tetragonal Ba2Gd5Bi2Te5 [I4/mmm, no. 139] was studied in r²SCAN, where its largest atomic moment equals 7.12 μB, its magnetisation equals 0.00 T, its size of the spin polarisation at Fermi level equals 0.00 % and its lead of parallel spins over the best other order equals -29 meV per magnetic atom.
Within r2SCAN+rVV10, MgZn8As2Se4S2 [Imm2] is found to have a theoretical band gap of 1.11 eV.
Within r²SCAN, the tetragonal ZrNbGe (112) surface [P4/nmm, no. 129] is found to have a work function of 3.80 eV.
hexagonal CsYSe2 [P63/mmc, no. 194] was studied in HSE, where its theoretical band gap equals 2.74 eV.
Sb2SeS2 [C2/m] was studied in r2SCAN+rVV10, where its shear modulus equals 14 GPa and its Young's modulus equals 34 GPa.
the monoclinic Zn24S23 (031) surface [Pm, no. 6] was studied in LDA (remark: may be polar), where its surface energy equals 0.76 J/m2.
Within HSE06+D3, 2H beta-GaSe is found to have a magnetic moment of 0.00 μB/atom.
Within HSE, tetragonal Cs2PdSi5S12 [I4/mcm, no. 140] is found to have a theoretical band gap of 3.21 eV.